DFT results

Bi2PoTeSe (R-3m) was studied in r2SCAN+rVV10, where its modulus of rigidity equals 19 GPa and its Young's modulus equals 47 GPa.

K2NiF4-type NiLa2O4 was studied in r2SCAN, where its enthalpy of formation equals -3.0 eV atom⁻¹.

Within r2SCAN, CdCo2Zr2 (#127) is found to have a modulus of rigidity of 54 GPa and a Young's modulus of 141 GPa.

Within r2SCAN+U, InTi2RuO5 (C2/m) is found to have a magnetic moment of 0.0 μB/atom.

Within r2SCAN+rVV10, the (001) surface of Ag2BiIO6 (C2/m) is found to have a specific surface energy of 0.9 J/m^2.

Co2Pd14S7 (Fmm2) was studied in PBEsol, where its average volume per atom equals 15 A^3/atom.

Within r2SCAN, Nb5N2 (P21) is found to have an average volume per atom of 14 A^3/atom.

HgSc2S4 (Fd-3m) was studied in r2SCAN, where its bulk modulus B equals 76 GPa.